Calculated properties

beryllium oxide (BeO) in P63/m, (0001)-oriented surface, 8.3 Å film; r²SCAN; surface energy 1.33 J/m²
ZnCa3 in Pnma; PBEsol; elastic Debye temperature 214.2 K
bismuth sulfobromide (BiSBr) in P21/m; HSE06+D3; calculated band gap 2.17 eV [expt.: BiSBr (SbSI type, Pnma): band gap = 1.88 eV]
AuAsTe(100) surface in C2/m, 11.8 Å film; PBEsol; density of states within about 0.2 eV of the Fermi level 0.459 states/eV per atom
BaPdO3 in C2/m, (100) surface, 9.7 Å film; r²SCAN; surface energy 0.51 J/m²
Co3Rh2Ru2(11-20) surface in R3m, 3.9 Å film; r²SCAN (remark: doubtful); net moment 1.08 μB per atom
TiHf2C2(100) surface in C2/m, 9.5 Å film; PBEsol; surface energy 2.82 J/m²
AgSrSi in I-4m2, Zn replacing Ag, 1 in 10; PBEsol; density of states within about 0.4 eV of the Fermi level 0.530 states/eV per atom
Sr2AgCu3As4 in P-4m2, neutral As vacancy (site 2 of 3), 30-atom cell, from the pure elements; r²SCAN; defect formation energy 0.57 eV
ordered Cd0.8Zn0.2S in Imm2; BEEF-vdW; calculated band gap 1.29 eV
TiIn2O3(100) surface in Pnma, 12.0 Å film; vdW-DF-cx; electron affinity 3.10 eV
CsBeF3 in P212121, (001) surface, 6.5 Å film; PBEsol; electron affinity 0.74 eV